First-principles data

formula, space group, method, remark, formation energy per atom [eV/atom]
LiZrPdGa, F-43m, WC, -, -0.66
Zr3Mn3Co3Si2Ge, Imm2, DFT-r2SCAN, -, -0.27
AgInSnO4, I-4, rVV10, -, -1.15
V2AuC, R-3m, DFT-HSE06, doubtful: it includes the strain energy of another functional's geometry, -0.45
monoclinic LiCdInSe3, Cm, MACE-MPA-0 (machine-learned potential), -, -0.80
Rb2AuBr, P4/mmm, DFT-PBEsol, -, -0.96
hexagonal Pd2Cu3In3, P-62m, PET-OMat-S (machine-learned potential), doubtful: it relaxed to a cell whose proportions differ from the given one's by over 8%, -0.16
cubic Cs3KH4, Pm-3m, DFT-HSE06, -, -0.17
triclinic HgGaAlTe2SSe, P1, DFT-PBEsol, -, -0.46
orthorhombic K2Li4BiSb, Pmm2, DFT-r2SCAN, -, -0.65
cubic CrCo3, Pm-3m, DFT-HSE06, -, -0.02
Ba3W2N6, I4/mmm, OFR2, doubtful: it includes the strain energy of another functional's geometry, -1.02
tetragonal Ba2ScLiO4, P4/mmm, SCAN+rVV10, -, -3.04
orthorhombic Sr2OIBr, Ima2, WC, -, -2.59
In2Ga2AlSb5, Imm2, BLYP, doubtful: it includes the strain energy of another functional's geometry, -0.21
W5TiN6, P3m1, PET-OMat-S (machine-learned potential), -, -0.34